First-principles data

CuAu-ordered GaAs<sub>0.5</sub>P<sub>0.5</sub>, (001) surface, a half layer of Ga termination above As, from the bulk band edges by DFT (r2SCAN) => IP 4.83 eV
CuAuAl<sub>2</sub>Te<sub>4</sub> (#82), (101) surface, Te termination above Al, from the bulk band edges by hybrid DFT (HSE06) => IP 5.60 eV